formula & system & method & remark & result \\
\hline
low-cristobalite SiO2(101) (single-silanol coverage: 4.9 nm⁻²) & band of the Si-O stretch of O bonded to Ru and Si (mixed with the bend of OH bonded to Ru and Si; one mode per cell) at the reacting site after the step O-Ru(EtCp)* + N2H4 → O-Ru(NHNH2)* + EtCpH (earlier: Ru(EtCp)(dmpd) binds at O-H and loses dmpd as Hdmpd; dmpd = 2,4-dimethylpentadienyl), simulation cell of 1.6 nm² & rev-vdW-DF2 & the product may have lower forms & average length of the stretching bonds 1.601 angstrom \\
hydroxylated monoclinic HfO2(001) (bridging OH density 7.6 nm⁻²) & band of the antisymmetric Hf-O stretch of OH bonded to two Hf (mixed with the bend of OH bonded to two Hf; one mode per cell) at the reacting site after the step O-H* + (O)2HfCl2* → (O)3HfCl* + HCl (earlier: HfCl4 binds at O-H and loses Cl as HCl, then the grafted group loses Cl as HCl to another O-H; one surface proton had also moved), simulation cell of 1.1 nm² & r2SCAN+rVV10 & the product may have lower forms & average length of the stretching bonds 2.170 angstrom; longitudinal interatomic force constant (Cartesian IFC) of the bond 4.4 eV/Å² \\
amorphous InGaZnO4 surface with 6.9 OH groups per nm² & band of the O-H stretch of hydrogen-bonded OH bonded to Ga and In (one mode per cell) at the reacting site after the step O-MoO2Cl* + H2O → O-MoO2(OH)* + HCl (earlier: MoO2Cl2 binds at O-H and loses Cl as HCl), simulation cell of 1.2 nm² & rev-vdW-DF2 & one small patch, and a learned potential made the glass; the product may have lower forms & average length of the stretching bonds 0.985 angstrom \\
amorphous Si3N4 at surface coverages of 4.3 nm⁻² for NH2 and 4.3 nm⁻² for NH & band of the symmetric N-C stretch of CH3 bonded to N (mixed with the rock of CH3 bonded to N; the higher in wavenumber of 2 such; 2 modes per cell) at the reacting site after the step N-H* + Hf(NMe2)4 → N-Hf(NMe2)3* + HNMe2, simulation cell of 1.2 nm² & DFT (PBEsol) & one small patch, and a learned potential made the glass; the product may have lower forms & average length of the stretching bonds 1.444 angstrom \\
otherwise H-covered Si(110) & band of the Si-H stretch of SiH bonded to three Si (2 modes per cell) beside the reacting site before the step SiHCl3(g) → SiHCl2* + Cl* (at two bonded surface atoms (bare Ge and bare Ge)), 1.3 nm² cell & DFT (PBEsol) & - & average length of the stretching bonds 1.508 angstrom \\